When an In atom (bonded to 5 O; 2.60 Å from the defect) at interstitial H (charge -1; as a hydroxyl; nearest metals Ga at 2.5 Å, In at 2.6 Å, In at 2.9 Å, Ga at 2.9 Å and In at 3.0 Å) in low-density amorphous structure of InGaZnO4 at 5.24 grams per cubic centimetre is calculated with r2SCAN (remark: not checked against measurements; a learned potential made the glass; metals trap two of the electrons, and in HSE06 such forms are almost never as stable as charge +1; includes a lasting rearrangement of the glass; without the cell's charged background, about 0.2 eV higher per unit of positive charge; with the core hole its sign may differ), the In 1s binding energy shift in the initial-state approximation, relative to the In mean in the pristine film is 0.43 eV and the initial-state ΔBE(In 1s) vs. the same atom without the defect is 0.15 eV.

When an In atom (bonded to 6 O; 2.75 Å from the defect) at interstitial H (charge -1; as a hydroxyl; nearest metals Ga at 2.4 Å, In at 2.4 Å, Zn at 2.6 Å, In at 2.8 Å and In at 3.1 Å) in non-crystalline In–Ga–Zn oxide with [In]:[Ga]:[Zn] = 10:1:1 is calculated with r2SCAN (remark: not checked against measurements; a learned potential made the glass; metals trap two of the electrons, and in HSE06 such forms are almost never as stable as charge +1; includes a lasting rearrangement of the glass; without the cell's charged background, about 0.2 eV higher per unit of positive charge; with the core hole its sign may differ), the In 1s binding energy shift in the initial-state approximation, relative to the In mean in the pristine film is 0.53 eV and the initial-state ΔBE(In 1s) vs. the same atom without the defect is 0.27 eV.